Simulation summary

Formula & Space group & Theory & E$_{f}$ [eV per atom] \\
\hline
trigonal TiVSnC & #164 & r²SCAN & -0.59 \\